DFT results

MACE-MPA-0 (machine-learned potential) gives cubic intermetallic FeMn (Pm-3m) an energy of formation of 0.1 eV per atom.
vdW-DF-cx gives tetragonal NaBiS2 (sodium bismuth disulfide) (I4_1/amd) a volume of 24 Å³ per atom.
SevenNet-l3i5 (machine-learned potential) predicts that tetragonal hafnium nitride (Hf4N3) (I4/mmm) (-1% biaxial strain in the (001) plane) has an energy relative to the unstrained cell of 3.519 meV/atom and a mean in-plane stress, positive in tension of -4.270 GPa.
DFT-PBEsol predicts that ScNiP (F-43m) has a volume of 15 Å³ per atom.
MACE-MPA-0 (machine-learned potential) predicts that tetragonal K2Mn2PAs (P4mm) (remark: doubtful: it relaxed to a cell whose proportions differ from the given one's by over 8%) has a bulk modulus of 17 GPa.
SevenNet-l3i5 (machine-learned potential) predicts that SnSi4C5 (R3m) (remark: without LO-TO splitting) has a top optical phonon of 887 cm⁻¹.
DFT-PBEsol predicts that monoclinic strontium zirconium cobalt arsenide (SrZrCo4As4) (C2/m) (spins ferromagnetic) has a volume of 15 Å³ per atom.
PET-OMat-S (machine-learned potential) predicts that rhombohedral gallium aluminum sulfide (GaAl3S6) (R3) has an elastic constant C44 of 36.00 GPa, a Poisson's ratio (Hill average) of 0.294, a longitudinal speed of sound in a polycrystal of 6.875 km/s, a transverse speed of sound in a polycrystal of 3.715 km/s and an elastic Debye temperature of 472.5 K.